DFT (LDA) predicts that SrRu2SiP (I4mm) has a density of states within about 0.4 eV of the Fermi level of 0.433 states/eV per atom.

DFT (LDA) predicts that ZrGe2 (P21/m) has a density of states within about 0.4 eV of the Fermi level of 0.292 states/eV per atom.

DFT-PBEsol predicts that InLaSi2 (P-3m1, no. 164) has a density of states within about 0.4 eV of the Fermi level of 0.355 states/eV per atom.

DFT-r2SCAN gives W3CrSb8 (P422, no. 89) (remark: not the ground state) a density of states within about 0.4 eV of the Fermi level of 0.611 states/eV per atom, a spin polarisation near the Fermi level of -4.74 %, a highest zone-centre vibration of the computed cell of 183.8 cm⁻¹, a largest spin moment on one atom of 3.537 μB and an energy of mixing from CrSb2 and WSb2 in the I4/mcm structure of -13.10 meV/atom.

r2SCAN+rVV10 predicts that Ru9MoNb2 (P-3m1, no. 164) has a density of states within about 0.4 eV of the Fermi level of 1.001 states/eV per atom and an energy of mixing from NbRu3 and MoRu3 in the Pm-3m structure of -1.914 meV/atom.

LDA (VWN) predicts that GaHf4Si (I422, no. 97) has a density of states within about 0.4 eV of the Fermi level of 0.827 states/eV per atom.

r2SCAN+D3(BJ) gives AlMg (Pmmm, no. 47) a density of states within about 0.4 eV of the Fermi level of 0.388 states/eV per atom, a Drude plasma energy (mean over directions) of 9.501 eV and a resistivity times mean free path, ρλ (mean over directions) of 7.390 10⁻¹⁶ Ω m².

DFT-PBEsol gives CuAgSb (F-43m, no. 216) a density of states within about 0.4 eV of the Fermi level of 0.363 states/eV per atom.

DFT-r2SCAN gives SnTiNb2S8 (P-1, no. 2) (uniaxially strained by +3% along [001]) a density of states within about 0.4 eV of the Fermi level of 0.414 states/eV per atom.

DFT-HSE06 predicts that CdAu2Ag6Zn3 (C2/m) has a density of states within about 0.4 eV of the Fermi level of 0.230 states/eV per atom and an energy of mixing from AuAg2Zn and CdAg2Zn in the P4/mmm structure of 2.597 meV/atom.

DFT-HSE06 gives MoTi3Ge2 (P2/m, no. 10) a density of states within about 0.4 eV of the Fermi level of 0.563 states/eV per atom.

DFT-PBEsol predicts that GaIn3As2NSb (Cm, no. 8) has a density of states within about 0.4 eV of the Fermi level of 0.208 states/eV per atom.

DFT-PBEsol gives Co2WVZr2Si4 (C222, no. 21) a density of states within about 0.4 eV of the Fermi level of 0.890 states/eV per atom, a spin polarisation near the Fermi level of -6.84 %, a shear modulus (Hill average) of 54.42 GPa, a Young's modulus (Hill average) of 148.5 GPa, a highest zone-centre vibration of the computed cell of 513.4 cm⁻¹ and a largest spin moment on one atom of 0.846 μB.

DFT-PBEsol gives Ti3Ta2HfN6 (P-6m2, no. 187) a density of states within about 0.4 eV of the Fermi level of 0.379 states/eV per atom.

DFT-HSE06 predicts that Co2FeScC (P4/mmm, no. 123) has a density of states within about 0.4 eV of the Fermi level of 0.203 states/eV per atom, a spin polarisation near the Fermi level of -41.80 % and a largest spin moment on one atom of 2.712 μB.

rMS-RPBEl gives Ta4Hf4SiGe3 (Amm2, no. 38) a density of states within about 0.4 eV of the Fermi level of 0.457 states/eV per atom.